Simulation summary

substitutional Si on Ni sites at the (111) twin boundary of MnP-type NiSi, substituting on the most open Ni site, one antisite atom per 1.14 nm² by r²SCAN (remark: not checked against measurements) → segregation energy from a substitutional site in bulk NiSi (negative if bound) -1.16 eV